Calculated properties

MACE-MPA-0 (machine-learned potential) gives a Mg$_{\mathrm{In}}$ center (site 4 of 6) in As6 Ga1 In6 P1 (Imm2) (site fraction 1/12) a ΔE$_{sub}$ of -0.42 eV.
PBEsol gives the (100) surface plane of Ag1 La1 O1 Se1 (P4/nmm) (slab thickness = 10.2 Å) a surface energy of 0.89 J m-2.
r²SCAN gives a neutral Se$_{\mathrm{Ag}}$ center in Ag1 Cr1 Se3 Sr1 (P2$_{1}$/m) (24-atom supercell) a mean radial shift ⟨Δr⟩ of the defect's first neighbours (negative if inward) of 0.059 Å and a maximum atomic displacement in the host lattice of 0.643 Å.
PET-OMat-S (machine-learned potential) predicts that Mo4W2Si3 (C2) has an isotropic shear modulus μ (Hill approximation) of 40.64 GPa, a Hill-averaged Young's modulus of 111.6 GPa, a max. Γ phonon freq. (computed cell) of 447.0 1/cm, a ν$_{H}$ of 0.373, a v$_{L}$ (polycrystal) of 4.836 km/s and a polycrystalline transverse sound velocity of 2.176 km/s.
HISS predicts that La2PtPd (R-3m) has an average DOS within approximately ±0.2 eV of the Fermi level of 0.494 states/eV per atom and an average Fermi velocity of 5.828 10⁵ m/s.
PBEsol gives Sn6GeSi5 (Pm) an average DOS within approximately ±0.4 eV of the Fermi level of 0.095 states/eV per atom.
PBEsol predicts that a Ti$_{\mathrm{V}}$ center in O6 Ta2 V1 (P4$_{2}$/mnm) (site fraction 1/4) (remark: not the ground state; doubtful: the moment doesn't fit the electron count, so bands are partly filled on this k-mesh) has a calculated E$_{LUMO}$ − E$_{HOMO}$ of 0.000 eV.
HSE06 gives a neutral Si-on-C antisite (site 2 of 7) in GeSi7C7Sn (Cm) (48-atom cell, from the pure elements) (remark: doubtful: it includes the strain energy of another functional's geometry) an E$_{form}$ of 2.94 eV.
r²SCAN predicts that Bi1 Ga2 Mg4 N8 Sb1 (Pm) has a conduction-band effective mass of 0.15 m0.
r²SCAN predicts that the (010) surface plane of Ge2 Si1 Sn1 (Imm2) (13.6-Å-thick slab passivated with hydrogen) has an EA of 4.13 eV.
rigid-ion Morse (force field) gives MgZn5GeO8 (Immm) an isotropic shear modulus μ (Hill approximation) of 92.70 GPa, a Hill-averaged Young's modulus of 233.0 GPa, a max. Γ phonon freq. (computed cell) of 824.6 1/cm, a mixing energy relative to Mg$_{6}$GeO$_{8}$ and Zn$_{6}$GeO$_{8}$ in the Fm$\bar{3}$m structure of 0.726 meV per atom, a ν$_{H}$ of 0.257 and a v$_{L}$ (polycrystal) of 6.734 km/s.
HSE06 gives In2 Pd16 Ti9 (Cm) (two solute atoms near each other) an average DOS within approximately ±0.4 eV of the Fermi level of 0.321 states/eV per atom.
HSEsol gives Co2Pd (P-62m) (remark: doubtful: the cells may be in different spin or electronic states, so their differences needn't come from the stated change) a magnetization M of 1.41 Bohr magnetons per atom.
optB88-vdW predicts that the (010) surface of K2Cd3SnP4 (Cm) (8.6 Å film) has an IP of 4.34 eV.
r²SCAN gives the (100) surface plane of tetragonal Heusler Rh$_{2}$CoSb (slab thickness = 7.9 Å) a magnetization M of 0.60 Bohr magnetons per atom.
HISS predicts that a sheet of Hf3TiSe8 has a calculated largest eigenvalue gap in the neighborhood of the Fermi level of 1.262 eV and a calculated E$_{LUMO}$ − E$_{HOMO}$ of 1.262 eV.